formula	space group	functional	a-axis lattice constant [Å]	lattice parameter b [Å]	lattice constant c [Å]
Cd3ZnS4	Amm2	r2SCAN meta-GGA	4.053	8.148	11.55